Simulation summary

HSE06+D3(BJ) predicts that Lu_Hf in hafnium sulfide (HfS3) in P2_1/m (1/8 substitution) (remark: doubtful) has a M_tot per cell of 0.493 μB and a largest single-site spin moment (m_max) of 0.028 μB.
vdW-DF2 predicts that Br_Te (4-fold site) in thallium telluride (Tl2Te3) in C2/m (1/18 substitution) (remark: doubtful) has a substitutional energy of -0.98 eV.
HSEsol gives the (110) surface of F6 Ge1 Tl2 in Fm-3m (9.0 Å thick layer) an ionization potential (IP) of 8.58 eV.
BEEF-vdW predicts that the (100) surface of strontium lead selenide (Sr4PbSe5) in I4/m (9.8 Å thick layer) has a calculated energy gap of 2.16 eV.
PBEsol gives a film, in (11-20) orientation, of Ca-Mg-Cu compound Ca2Mg2Cu (~8 Å thick, indexed on the ordered crystal's axes, outermost Ca replaced by Sr) an average DOS within approximately ±0.2 eV of the Fermi level of 0.860 states/eV per atom.
SCAN predicts that Mg5NbO6 in C2/m has an average DOS within approximately ±0.4 eV of the Fermi level of 0.567 states/eV per atom.
PBEsol predicts that Fe substituting for Ni in ZrNiBi in F-43m (1 in 8) has a substitutional energy of -0.33 eV.
HSE06 gives the (110) surface of Ca2Sn2AsP in P4mm (11.8 Å film) a calculated energy gap of 0.00 eV.
BLYP predicts that IrAsTe in P213 has a calculated minimum direct energy gap of 1.551 eV.
GAM gives Ir8AgPtCu2 in Imm2 an average DOS within approximately ±0.4 eV of the Fermi level of 1.346 states/eV per atom and an alloy formation enthalpy from the Amm2 parent compounds Ir4AgCu and Ir4PtCu of 0.615 meV per atom.
rVV10 gives a neutral Cu interstitial in Bi3SbS3Te3 in Cm (30-atom cell, from the pure elements) a ΔE_f of 1.03 eV.
r2SCAN+SOC gives the (101) surface of Ca-La-Pd compound CaLa2Pd2 in P4/mbm (12.7 Å thick layer) a work function of 2.79 eV.